At the r2SCAN level, Lu6SeO12 in R-3 shows an O 2p PDOS per atom integrated over occupied states of 4.9 and a centre of gravity of the occupied O 2p states with respect to the top of the valence band of -2.45 eV.
According to r2SCAN, Rb2TlCd2F7 in No. 139 has an in-plane (ab) electron effective mass of 0.63 m₀ and a me* along c of 0.61 m₀.
According to r2SCAN, Ba5(AsO4)3S in No. 11 has an elastic constant C11 of 90.1 GPa, an elastic constant C12 of 44.8 GPa, an elastic constant C13 of 34.6 GPa, an elastic constant C22 of 119 GPa, an elastic constant C23 of 46.6 GPa and an elastic constant C33 of 84.9 GPa.
At the r2SCAN level, MnNi14Sb in No. 123 shows a magnetization M of 0.76 Bohr magnetons per atom.
According to r2SCAN, CaPd4Sn12 in No. 204 has a reflectance at 450 nm of 65 %, a reflectance at 550 nm of 68 %, a reflectance at 633 nm of 66 % and a reflectance at 650 nm of 64 %.
According to r²SCAN+rVV10, K2CeSc2Se6 in No. 12 has an average QTAIM atomic volume of K of 22.1 Å^3, an average QTAIM atomic volume of Ce of 19.2 Å^3, an average QTAIM atomic volume of Sc of 10.9 Å^3 and an average QTAIM atomic volume of Se of 37.8 Å^3.
According to r2SCAN, Ta2V3Cr in No. 166 has a D(EF) of 0.40 per eV per atom.
At the r2SCAN level, Ni4IrCu in No. 12 shows an abs(m_spin) on Ir (SOC) of 0.58 μB and a spin contribution to the total magnetic moment with SOC of 3.14 μB per formula unit.
According to r2SCAN, Zr4Pt in No. 87 has a V/N of 21.1 Å³/atom.
At the r2SCAN level, Nb3Ru3Ge2Si in No. 157 shows a first-neighbor distance r(Ru–Si) of 2.44 angstrom, a first-neighbor distance r(Ru–Ge) of 2.52 angstrom and a first-neighbor distance r(Nb–Si) of 2.69 angstrom.
At the r²SCAN+rVV10 level, BaSrMnS3 in No. 62 shows a ΔE_hull of 29 meV per atom, an atomization energy per atom of 4.83 eV atom⁻¹ and a crystallographic density Dx of 4.12 g/cm³.
At the r2SCAN level, W2Ru5Ir in No. 38 shows an elastic constant C11 of 672 GPa, an elastic constant C12 of 206 GPa, an elastic constant C13 of 196 GPa, an elastic constant C22 of 588 GPa, an elastic constant C23 of 219 GPa and an elastic constant C33 of 594 GPa.